Crystal  Space group  System  Method  Remark  Surface energy [J m⁻²]
PdSr₂(100) surface  I4/mcm  11.1 Å thin film  SCAN+rVV10  doubtful: it includes the strain energy of another functional's geometry  0.40
Rb₂H₂Te(010) surface  C2/c  8.9 Å thin film  r²SCAN  -  0.21
La3Pt2In3  P-62m  (10-10) surface, 6.7 Å film  PET-OMat-S (machine-learned potential)  -  0.95
Au₂CoLa₅(100) surface  Pbam  9.0 Å thin film  PBEsol  -  0.74
Ni₂CoTa(100) surface  I-4m2  9.1 Å thin film  SevenNet-l3i5 (machine-learned potential)  -  2.13
Zn₄Rh₂Mg₃(100) surface  C2/m  8.3 Å thin film  PBEsol  -  1.55
VPbO₃Cl(001) surface  Pnma  10.7 Å thin film  TM  doubtful: it includes the strain energy of another functional's geometry  0.31
Ta₂TiSi₂(100) surface  P4/mbm  6.6 Å thin film  PBEsol  -  3.09